Formula & System & Method & Remark & Quadrupole coupling C_Q of ¹⁷O [MHz] \\
\hline
amorphous InGaZnO4 of low density (5.24 g/cm³) & O atom (bonded to 2 In and 2 Zn; to 2 In and 1 Zn without the defect; 3.51 Å from the defect) at an O vacancy holding one H (charge +1; as H on metal; the missing O was bonded to 1 In, 1 Ga and 1 Zn; nearest metals Ga at 1.5 Å, Zn at 2.4 Å, In at 3.3 Å, Zn at 3.4 Å and Zn at 3.4 Å) & HSE06 on r²SCAN geometries & such values missed their lab check; a learned potential made the glass & 4.01 \\